Calculated properties

crystal	space group	case	method	remark	result
monoclinic HfO2	P21/c	N on O's site next to N on O's site, charge +3, spin 1/2, on the O site with 3 Hf at a mean 2.08 Å and the O site with 3 Hf at a mean 2.08 Å, about C1 symmetry, nucleus: Hf with 6 O at 2.03 to 2.23 Å and 1 N at 2.46 Å, 2.46 Å from the atom with the most spin	HSE06	-	net spin on the atom (in its Voronoi cell) 0.020 electrons; net s spin on the atom (in its PAW sphere) 0.001 electrons; net p spin on the atom (in its PAW sphere) 0.002 electrons; net d spin on the atom (in its PAW sphere) 0.014 electrons
adsorbed SiClI on Si-terminated C54-TiSi2(111)	-	-	rev-vdW-DF2	some starts fell apart, so it may be short-lived	shortest bond from adsorbate Si to surface Ti 2.48 Å; shortest bond from adsorbate Si to surface Si 2.54 Å; Cl-Si bond length within the adsorbate 2.10 Å; Si-I bond length within the adsorbate 2.52 Å
β-Si3N4(0001) surface bearing 6.0 NH2 and 6.0 NH per nm², with adsorbed Si2Cl6	-	associative (non-dissociative) adsorption at 0.67 nm⁻²	r²SCAN+rVV10	not checked against measurements	adsorption energy (negative if bound) -0.78 eV
gas-phase oxidative addition Pt(CH3)2(cod) + SiH2Cl2 → PtH(SiHCl2)(CH3)2(cod)	-	cod: 1,5-cyclooctadiene	PW6B95-D3(BJ)//ωB97X-D3(BJ)	the same calculation in ωB97M-V missed its lab check on activation energies	activation enthalpy at 298 K (from separated reactants, singlet path) 46.6 kJ/mol